Simulation summary

Q: What does HSE06 (on a learned potential's structure, coarse mesh) give for a Σ5(210) grain boundary in Cu with C in hole 3, in a 2-fold cell?
A: The segregation energy per defect is -0.85 eV and the boundary energy is 0.38 J/m².